{"compound": "Ba2Zn6Ge3", "space_group": "P-62m, no. 189", "method": "r2SCAN", "mean Bader charge (Ba) [e]": 1.23, "mean Bader charge (Zn) [e]": 0.04, "mean Bader charge (Ge) [e]": -0.89}
{"compound": "PbLaBr5", "space_group": "P21/m, no. 11", "method": "r²SCAN+rVV10", "mean Bader charge (Pb) [e]": 1.21, "mean Bader charge (La) [e]": 1.99, "mean Bader charge (Br) [e]": -0.64}
{"compound": "RbK2PuBr6", "space_group": "P21/c, no. 14", "method": "r²SCAN+U", "mean Bader charge (Rb) [e]": 0.85, "mean Bader charge (K) [e]": 0.87, "mean Bader charge (Pu) [e]": 1.96, "mean Bader charge (Br) [e]": -0.76}
{"compound": "KCdP3O9", "space_group": "P-6c2", "method": "r2SCAN", "mean Bader charge (K) [e]": 0.90, "mean Bader charge (Cd) [e]": 1.50, "mean Bader charge (P) [e]": 3.88, "mean Bader charge (O) [e]": -1.56}
{"compound": "LiSbO3", "space_group": "Pnna, no. 52", "method": "r2SCAN", "mean Bader charge (Li) [e]": 0.91, "mean Bader charge (Sb) [e]": 3.07, "mean Bader charge (O) [e]": -1.33}
{"compound": "Sr2Rh2Sn3", "space_group": "C2/m, no. 12", "method": "r2SCAN", "mean Bader charge (Sr) [e]": 1.34, "mean Bader charge (Rh) [e]": -1.09, "mean Bader charge (Sn) [e]": -0.17}
{"compound": "Zr9Mo4O3", "space_group": "P63/mmc, no. 194", "method": "r2SCAN", "mean Bader charge (Zr) [e]": 1.03, "mean Bader charge (Mo) [e]": -1.19, "mean Bader charge (O) [e]": -1.49}
{"compound": "BaGeB2S6", "space_group": "P1, no. 1", "method": "r2SCAN", "mean Bader charge (Ba) [e]": 1.56, "mean Bader charge (Ge) [e]": 1.37, "mean Bader charge (B) [e]": 1.59, "mean Bader charge (S) [e]": -1.02}
{"compound": "Ni13As2", "space_group": "P-1, no. 2", "method": "r2SCAN", "mean Bader charge (Ni) [e]": 0.03, "mean Bader charge (As) [e]": -0.18}
{"compound": "Ir2In3", "space_group": "Immm", "method": "r2SCAN", "mean Bader charge (Ir) [e]": -1.08, "mean Bader charge (In) [e]": 0.72}
{"compound": "Ga2ZrF6", "space_group": "C2/m", "method": "r²SCAN+rVV10", "mean Bader charge (Ga) [e]": 0.87, "mean Bader charge (Zr) [e]": 2.89, "mean Bader charge (F) [e]": -0.77}
{"compound": "BiGaSbO6", "space_group": "P-31c, no. 163", "method": "r2SCAN", "mean Bader charge (Bi) [e]": 2.30, "mean Bader charge (Ga) [e]": 2.02, "mean Bader charge (Sb) [e]": 3.06, "mean Bader charge (O) [e]": -1.23}
{"compound": "Mg2Au6Zn", "space_group": "P42/mnm, no. 136", "method": "r2SCAN", "mean Bader charge (Mg) [e]": 1.65, "mean Bader charge (Au) [e]": -0.64, "mean Bader charge (Zn) [e]": 0.56}
{"compound": "Sc3ZnGa", "space_group": "Cmcm, no. 63", "method": "r2SCAN", "mean Bader charge (Sc) [e]": 1.17, "mean Bader charge (Zn) [e]": -1.42, "mean Bader charge (Ga) [e]": -1.83}
{"compound": "La3MnPt8", "space_group": "R3m, no. 160", "method": "r2SCAN", "mean Bader charge (La) [e]": 1.58, "mean Bader charge (Mn) [e]": 0.82, "mean Bader charge (Pt) [e]": -0.70}
{"compound": "ZnMn4F10", "space_group": "R-3m, no. 166", "method": "r²SCAN+U", "mean Bader charge (Zn) [e]": 1.54, "mean Bader charge (Mn) [e]": 1.68, "mean Bader charge (F) [e]": -0.82}
{"compound": "La3Cu2Ga9", "space_group": "Immm, no. 71", "method": "r2SCAN", "mean Bader charge (La) [e]": 1.38, "mean Bader charge (Cu) [e]": -0.35, "mean Bader charge (Ga) [e]": -0.38}
{"compound": "SrRhSi3", "space_group": "I4mm, no. 107", "method": "r2SCAN", "mean Bader charge (Sr) [e]": 1.35, "mean Bader charge (Rh) [e]": -1.37, "mean Bader charge (Si) [e]": 0.01}
{"compound": "RbVOF3", "space_group": "Pbam, no. 55", "method": "r²SCAN+U", "mean Bader charge (Rb) [e]": 0.92, "mean Bader charge (V) [e]": 2.23, "mean Bader charge (O) [e]": -0.87, "mean Bader charge (F) [e]": -0.76}
{"compound": "BaIn2Ge2", "space_group": "I4/mmm, no. 139", "method": "r2SCAN", "mean Bader charge (Ba) [e]": 1.31, "mean Bader charge (In) [e]": 0.03, "mean Bader charge (Ge) [e]": -0.68}
{"compound": "EuCu3Mn4O12", "space_group": "Im-3, no. 204", "method": "r²SCAN+U", "mean Bader charge (Eu) [e]": 2.03, "mean Bader charge (Cu) [e]": 1.23, "mean Bader charge (Mn) [e]": 1.98, "mean Bader charge (O) [e]": -1.14}
{"compound": "Hf4CoRu3", "space_group": "Pmmm, no. 47", "method": "r2SCAN", "mean Bader charge (Hf) [e]": 1.52, "mean Bader charge (Co) [e]": -1.09, "mean Bader charge (Ru) [e]": -1.67}
{"compound": "Y2Zn7In", "space_group": "P-4m2, no. 115", "method": "r2SCAN", "mean Bader charge (Y) [e]": 1.69, "mean Bader charge (Zn) [e]": -0.45, "mean Bader charge (In) [e]": -0.23}
{"compound": "La2NiBi", "space_group": "Pnma, no. 62", "method": "r²SCAN+rVV10", "mean Bader charge (La) [e]": 1.23, "mean Bader charge (Ni) [e]": -0.93, "mean Bader charge (Bi) [e]": -1.54}
{"compound": "VMoGaC", "space_group": "P63mc, no. 186", "method": "r2SCAN", "mean Bader charge (V) [e]": 1.23, "mean Bader charge (Mo) [e]": 0.83, "mean Bader charge (Ga) [e]": -0.43, "mean Bader charge (C) [e]": -1.62}
{"compound": "MoO3", "space_group": "Pna21", "method": "r2SCAN", "mean Bader charge (Mo) [e]": 2.87, "mean Bader charge (O) [e]": -0.96}
{"compound": "ScCoIn2", "space_group": "Cmcm", "method": "r2SCAN", "mean Bader charge (Sc) [e]": 1.47, "mean Bader charge (Co) [e]": -0.84, "mean Bader charge (In) [e]": -0.31}
{"compound": "ScAgBi2", "space_group": "P4/nmm, no. 129", "method": "r²SCAN+rVV10", "mean Bader charge (Sc) [e]": 1.49, "mean Bader charge (Ag) [e]": -0.27, "mean Bader charge (Bi) [e]": -0.61}
{"compound": "Sc2RuPt", "space_group": "Fm-3m, no. 225", "method": "r2SCAN", "mean Bader charge (Sc) [e]": 1.59, "mean Bader charge (Ru) [e]": -1.26, "mean Bader charge (Pt) [e]": -1.93}
{"compound": "Fe14CoSi", "space_group": "Cmmm", "method": "r2SCAN", "mean Bader charge (Fe) [e]": 0.04, "mean Bader charge (Co) [e]": -0.18, "mean Bader charge (Si) [e]": -0.38}
{"compound": "CeGdZn2As2O2", "space_group": "P4mm", "method": "r2SCAN", "mean Bader charge (Ce) [e]": 1.99, "mean Bader charge (Gd) [e]": 2.06, "mean Bader charge (Zn) [e]": 0.51, "mean Bader charge (As) [e]": -1.19, "mean Bader charge (O) [e]": -1.35}
{"compound": "LaHfPd6", "space_group": "P4/mmm, no. 123", "method": "r2SCAN", "mean Bader charge (La) [e]": 1.45, "mean Bader charge (Hf) [e]": 1.84, "mean Bader charge (Pd) [e]": -0.55}